ordered SnSe1.75S0.25 (R3m) | DFT (PBEsol) | heat of formation: -0.4 eV/atom
Ta2TiC3 (Immm) | DFT (PBE) (remark: doubtful: it includes the strain energy of another functional's geometry) | heat of formation: -0.8 eV/atom
Li3LaBi2 (P-3m1) | r2SCAN meta-GGA (remark: doubtful: it includes the strain energy of another functional's geometry) | heat of formation: -0.9 eV/atom
Y4S3O3 (Pnc2) | DFT-LDA (remark: doubtful: it includes the strain energy of another functional's geometry) | heat of formation: -2.9 eV/atom
Y3ScIn2N6 (Pmmm) | r2SCAN meta-GGA (remark: doubtful: it includes the strain energy of another functional's geometry) | heat of formation: -1.3 eV/atom
SrBaPbF6 (P3m1) | WC (remark: doubtful: it includes the strain energy of another functional's geometry) | heat of formation: -3.4 eV/atom
PdNb2S6 (C2/m), ultrathin sheet, 1L nanosheet | rev-vdW-DF2 | heat of formation: -0.9 eV/atom
InAl4GaAs6 (P3m1) | DFT (PBEsol) | heat of formation: -0.4 eV/atom